monoclinic zirconium(IV) oxide, Ta(Zr)-O(i), charge 0, spin 1/2, about C1 symmetry, nucleus: Zr with 7 O at 2.06 to 2.30 Å, 3.12 Å from the atom with the most spin by DFT-HSE06 (remark: this charge is never the stable one; the sign means little, as η is near 1) → quadrupolar coupling constant of ⁹¹Zr 22.6 MHz, η 0.91